Calculated properties

At the hybrid DFT (HSE06) level, La6NpTa17O54 (P-1) shows a theoretical band gap of 3.47 eV.
According to hybrid DFT (HSE06), BiSbS4 (Cmc21) has a theoretical band gap of 1.58 eV.
At the hybrid DFT (HSE06) level, Ba3Zn2Sc2As2O5 (I4/mmm) shows a theoretical band gap of 1.18 eV.
According to r2SCANh, SnGe2O6 (C2/c) has a theoretical band gap of 4.11 eV.
According to hybrid DFT (HSE06), Ra3SnO (Imma) has a theoretical band gap of 0.00 eV.
According to DFT (r2SCAN), V13S24 (R-3) has a theoretical band gap of 0.00 eV.
At the hybrid DFT (HSE06) level, Bi3Cu(PO4)3Cl (P21/m) shows a theoretical band gap of 4.43 eV.
According to hybrid DFT (HSE06), ordered AgAl5Se0.4S7.6 (C2) has a theoretical band gap of 2.15 eV.